| formula | space group | theory | result | observed |
|---|---|---|---|---|
| HfSnSi2O8 | I-4m2 | GGA-PBE | density ρ 6.046 g cm⁻³; average nearest-neighbor distance ⟨d_NN⟩ 1.724 angstrom; lattice parameter a 6.608 angstrom; lattice constant c 6.055 angstrom; average distance d_avg from Hf to the 8 nearest atoms 2.190 angstrom; average distance d_avg from Sn to the 8 nearest atoms 2.214 angstrom | - |
| GaInN₂ | P4̄m2 | GGA-PBE | density ρ 6.388 g cm⁻³; average nearest-neighbor distance ⟨d_NN⟩ 2.040 angstrom; average distance d_avg from Ga to the 4 nearest atoms 1.998 angstrom; average distance d_avg from In to the 4 nearest atoms 2.164 angstrom | - |
| Ni3Ir | Pm-3m | GGA-PBE | density ρ 12.95 g cm⁻³; average nearest-neighbor distance ⟨d_NN⟩ 2.556 angstrom; lattice parameter a 3.615 angstrom; average distance d_avg from Ir to the 12 nearest atoms 2.556 angstrom; average distance d_avg from Ni to the 12 nearest atoms 2.556 angstrom | - |
| BaSrAu4O8 | I-4 | GGA-PBE | density ρ 8.867 g cm⁻³; average nearest-neighbor distance ⟨d_NN⟩ 2.125 angstrom; lattice parameter a 6.435 angstrom; lattice constant c 10.32 angstrom; average distance d_avg from Ba to the 8 nearest atoms 2.781 angstrom; average distance d_avg from Sr to the 8 nearest atoms 2.681 angstrom | - |
| SiGe3N4O2 | P1 | GGA-PBE | density ρ 4.045 g cm⁻³; average nearest-neighbor distance ⟨d_NN⟩ 1.746 angstrom; lattice parameter a 5.106 angstrom; lattice constant b 5.476 angstrom; lattice constant c 5.482 angstrom; average distance d_avg from Si to the 4 nearest atoms 1.717 angstrom | - |
| HgZnCd₂Mg₂Te₆ | C2 | DFT-LDA | density ρ 5.702 g cm⁻³; average nearest-neighbor distance ⟨d_NN⟩ 2.698 angstrom; lattice parameter a 6.330 angstrom; lattice constant b 18.97 angstrom; lattice constant c 6.332 angstrom; β (conventional cell) 90.09 deg | - |
| CdMg₃SSeTe₂ | Pmm2 | GGA-PBEsol | density ρ 3.957 g cm⁻³; average nearest-neighbor distance ⟨d_NN⟩ 2.583 angstrom; lattice parameter a 4.359 angstrom; lattice constant b 8.718 angstrom; lattice constant c 6.091 angstrom; average distance d_avg from Cd to the 4 nearest atoms 2.684 angstrom | - |
| ZnMgGe₂O₆ | C2/c | GGA-PBE | density ρ 4.719 g cm⁻³; average nearest-neighbor distance ⟨d_NN⟩ 1.819 angstrom; lattice parameter a 9.896 angstrom; lattice constant b 9.201 angstrom; lattice constant c 5.273 angstrom; β (conventional cell) 104.0 deg | - |
| Sn2SiGeO8 | P1 | r²SCAN | density ρ 3.874 g cm⁻³; average nearest-neighbor distance ⟨d_NN⟩ 1.759 angstrom; lattice parameter a 4.959 angstrom; lattice constant b 5.234 angstrom; lattice constant c 7.709 angstrom; average distance d_avg from Si to the 4 nearest atoms 1.624 angstrom | - |
| Ga₂AlIn₅Te₈ | C2 | r²SCAN | density ρ 5.751 g cm⁻³; average nearest-neighbor distance ⟨d_NN⟩ 2.776 angstrom; lattice parameter a 12.00 angstrom; lattice constant b 7.040 angstrom; lattice constant c 12.04 angstrom; β (conventional cell) 90.10 deg | - |
| Li₄GeS₄ | Cmcm | GGA-PBE | density ρ 2.220 g cm⁻³; average nearest-neighbor distance ⟨d_NN⟩ 2.317 angstrom; lattice parameter a 9.622 angstrom; lattice constant b 9.157 angstrom; lattice constant c 7.764 angstrom; average distance d_avg from S to the 5 nearest atoms 2.428 angstrom | Li4GeS4 (orthorhombic, Pnma): density 2.248 g/cm³ (X-ray density) |
| TaW3Ge4Si4 | Cm | r²SCAN | density ρ 10.85 g cm⁻³; average nearest-neighbor distance ⟨d_NN⟩ 2.634 angstrom; lattice parameter a 8.705 angstrom; lattice constant b 3.273 angstrom; lattice constant c 12.75 angstrom; β (conventional cell) 107.1 deg | - |
| Fe₄CrTi₃S₈ | P3̄m1 | GGA-PBE | density ρ 4.823 g cm⁻³; average nearest-neighbor distance ⟨d_NN⟩ 2.427 angstrom; lattice parameter a 6.695 angstrom; lattice constant c 5.991 angstrom; average distance d_avg from Ti to the 6 nearest atoms 2.464 angstrom; average distance d_avg from Cr to the 6 nearest atoms 2.426 angstrom | - |
| Sn₃Sr₂BaO₉ | P3̄m1 | GGA-PBE | density ρ 6.365 g cm⁻³; average nearest-neighbor distance ⟨d_NN⟩ 2.226 angstrom; lattice parameter a 5.848 angstrom; lattice constant c 7.158 angstrom; average distance d_avg from Sn to the 6 nearest atoms 2.068 angstrom | - |
| NaLi3Sb2Nb2O12 | R3 | GGA-PBE | density ρ 4.954 g cm⁻³; average nearest-neighbor distance ⟨d_NN⟩ 2.003 angstrom; lattice parameter a 5.296 angstrom; lattice constant c 27.54 angstrom; average distance d_avg from Li to the 3 nearest atoms 2.094 angstrom; average distance d_avg from Na to the 3 nearest atoms 2.222 angstrom | - |
| InIrCo₃Fe₃ | Pmmm | GGA-PBEsol | density ρ 10.83 g cm⁻³; average nearest-neighbor distance ⟨d_NN⟩ 2.465 angstrom; lattice parameter a 2.924 angstrom; lattice constant b 4.148 angstrom; lattice constant c 8.236 angstrom; average distance d_avg from Ir to the 8 nearest atoms 2.552 angstrom | - |
| Zr₂SrBaO₆ | R3m | GGA-PBEsol | density ρ 5.799 g cm⁻³; average nearest-neighbor distance ⟨d_NN⟩ 2.205 angstrom; lattice parameter a 5.878 angstrom; lattice constant c 14.45 angstrom; average distance d_avg from Zr to the 6 nearest atoms 2.082 angstrom | - |
| Al3GaN4 | P3m1 | GGA-PBEsol | density ρ 4.013 g cm⁻³; average nearest-neighbor distance ⟨d_NN⟩ 1.903 angstrom; lattice parameter a 3.130 angstrom; lattice constant c 10.08 angstrom; average distance d_avg from Al to the 4 nearest atoms 1.899 angstrom; average distance d_avg from Ga to the 4 nearest atoms 1.934 angstrom | - |
| Sc₂Ge₂Se₃S₂ | P3̄m1 | rVV10 | density ρ 4.293 g cm⁻³; average nearest-neighbor distance ⟨d_NN⟩ 2.715 angstrom; lattice parameter a 3.894 angstrom; lattice constant c 15.80 angstrom; average distance d_avg from Se to the 3 nearest atoms 2.695 angstrom; average distance d_avg from S to the 3 nearest atoms 2.774 angstrom | - |
| BiAgRb₂Br₆ | P4/mmm | GGA-PBEsol | density ρ 4.509 g cm⁻³; average nearest-neighbor distance ⟨d_NN⟩ 2.949 angstrom; lattice parameter a 5.595 angstrom; lattice constant c 11.38 angstrom; average distance d_avg from Rb to the 17 nearest atoms 4.149 angstrom | - |
| chalcopyrite CdGeAs2 | I-42d | GGA-PBEsol | density ρ 5.568 g cm⁻³; average nearest-neighbor distance ⟨d_NN⟩ 2.491 angstrom; lattice parameter a 5.943 angstrom; lattice constant c 11.31 angstrom; average distance d_avg from Ge to the 4 nearest atoms 2.447 angstrom | density 5.6 g/cm³ (chalcopyrite, 298 K, crystalline), a = 5.943, c = 11.217 Å (chalcopyrite, 298 K) |
| In₂Sc₃YP₆ | C2/m | GGA-PBEsol | density ρ 4.471 g cm⁻³; average nearest-neighbor distance ⟨d_NN⟩ 2.665 angstrom; lattice parameter a 12.14 angstrom; lattice constant b 5.407 angstrom; lattice constant c 7.662 angstrom; β (conventional cell) 109.2 deg | - |
| Ga₄Al₃ScS₁₂ | R3 | GGA-PBE | density ρ 3.518 g cm⁻³; average nearest-neighbor distance ⟨d_NN⟩ 2.404 angstrom; lattice parameter a 6.194 angstrom; lattice constant c 33.65 angstrom; average distance d_avg from Sc to the 6 nearest atoms 2.555 angstrom; average distance d_avg from Al to the 6 nearest atoms 2.436 angstrom | - |
| PtRhCo4Ni2Al8 | I4/mmm | GGA-PBE | density ρ 7.265 g cm⁻³; average nearest-neighbor distance ⟨d_NN⟩ 2.499 angstrom; lattice parameter a 4.119 angstrom; lattice constant c 23.36 angstrom; average distance d_avg from Rh to the 14 nearest atoms 2.762 angstrom; average distance d_avg from Pt to the 14 nearest atoms 2.764 angstrom | - |